First-principles data

r2SCAN+rVV10 predicts that a surface O atom (bonded to H and 2 Zn; accepting an H bond from N; 0.3 Å above the adsorbate-free surface's top heavy atom; one of 2 alike) beside intact adsorbed aniline on hydroxylated w-ZnO(0001) with a bridging OH coverage of 5.6 nm⁻² (coverage 0.92 × 10¹⁴ cm⁻²) (remark: the slab has an unscreened polarization field; a bond of the surface opens) has an O–H bond length of 0.96 angstrom, a smallest bond length d(O–Zn) of 2.08 angstrom, a d_max(O–Zn) of 2.12 angstrom and a H···A hydrogen-bond length (accepted from N) of 1.93 angstrom.
transition-state theory on rev-vdW-DF2//r2SCAN+rVV10 gives the reaction HexSH → C6H13S* + H* (HexSH = hexanethiol) on clean (0001) facet of Ru (1.01 nm² supercell, gas pressure 10 Pa) (remark: this method missed its lab check on sticking probabilities; an upper limit; no saddle was found) a log10 of net reaction events per site per second at 150 °C, disregarding competing reactions of 4.4, a log10 of net reaction events per site per second at 250 °C, disregarding competing reactions of 4.3, a log10 of net reaction events per site per second at 350 °C, disregarding competing reactions of 4.3 and a log10 of net reaction events per site per second at 450 °C, disregarding competing reactions of 4.3.
ωB97M-V/C-PCM//B3LYP-D4 gives the cleavage of the Si–N bond of the silicon nitride cluster model Si(OH)3-NHSiH3 by H2SO4 in aqueous solution (associative route in 1 M pre-associated etchant with 3 extra explicit solvent waters) (remark: this method missed its lab check; ωB97M-V's Si-N barriers are far below those from measured etch rates) a ΔG‡ at 25 °C (maximum rise in G from the reactants or any prior minimum) of 29.7 kJ mol⁻¹ and a log10 of the Eyring rate constant per bond (s⁻¹) at 25 °C and 1 M preassociated etchant of 7.6.
RPBE on rescaled r2SCAN geometries gives the bound H–vacancy pair, with the vacancy on the Ti site, in Ti2CN in I41/amd (H adjacent to 1 C, relative to the defect-free crystal and gas-phase H2, pure Ti as reservoir for the removed Ti) (remark: not checked against measurements) a solution energy E_sol excluding zero-point energy of 5.06 eV and a solution energy including r2SCAN zero-point energy of 5.16 eV.
rev-vdW-DF2 gives SiI4* → SiI3* + I* on Co/Si-terminated CoSi(100) (remark: this method missed its lab check; further bonds break past the saddle) an E_TS − E(gas-phase reactant) of -3.46 eV.
B3LYP-D4/C-PCM predicts that TS1 for Ge-Si hydrolysis of GeH2(OH)-SiH3 (SiGe cluster model) in water (3 further explicit waters, in pure water, direct path with no adduct; at this point: Ge-O forms, Ge-Si breaks and H transfer) has a d(Ge–Si) for the bond to the leaving group of 3.479 angstrom, a magnitude of the imaginary vibrational frequency of 60 cm^-1, an incipient Ge–O bond length of 1.844 angstrom and an angle between the forming bond and the leaving-group bond of 171 deg.
DFT-r2SCAN gives an O atom (bonded to 3 Ga; 2.55 Å from the defect) at interstitial H (charge +1; as a hydroxyl; nearest metals Ga at 2.4 Å, Ga at 2.5 Å, In at 2.5 Å, Ga at 2.8 Å and Ga at 2.9 Å) in amorphous InGaO_x (In/Ga = 1/5) (remark: not checked against measurements; a learned potential made the glass; without the cell's charged background, about 0.2 eV higher per unit of positive charge; with the core hole its sign may differ) an initial-state O 1s core-level binding energy shift relative to the O average in the defect-free film of 0.58 eV and an initial-state O 1s core-level shift (CLS) from the same atom's binding energy in the pristine structure of 0.08 eV.
r2SCAN+rVV10 gives the reaction Cl* + SiH3Cl → H* + SiH2Cl2 on Si(100)-2×1:Cl, with a single Cl on every dimer atom (supercell area of 1.18 nm²) (remark: not checked against measurements) a reaction energy from the separated reactants to the adsorbed products of -0.36 eV, an energy of the separated products relative to the separated reactants of -0.10 eV and a desorption energy E_des of the gas-phase product of 0.26 eV.